r2SCAN gives Al5 Sc2 Zr13 (I4/mmm, No. 139) a largest local moment of 0.17 Bohr magnetons, a volume magnetization μ_0M of 0.02 T, a magnitude of the spin polarization at the Fermi level of 5 % and an energy gain of the FM state over the most stable alternative spin configuration of 0.0 meV per magnetic atom.